DFT results

- initially bare Si(100), with buckled dimers (p(2×2)), then modified (added Cl: 8.5 per nm²), recoil ejection of SiCl2 from the surface, kick along the outward normal to the group SiCl2 as a whole, which has 2 Si-Si bonds to the surface and whose Si lies 3.57 Å below the highest atom, 1.18 nm² cell at 0 K, one trajectory after a recoil of 6.226 eV: r2SCAN molecular dynamics magnetic moment within the SiCl2's atomic spheres (at 401.81 fs) 0.00 μB, magnetic moment within the SiCl2's atomic spheres (at 489.25 fs) 0.00 μB, magnetic moment within the SiCl2's atomic spheres (at 572.72 fs) 0.00 μB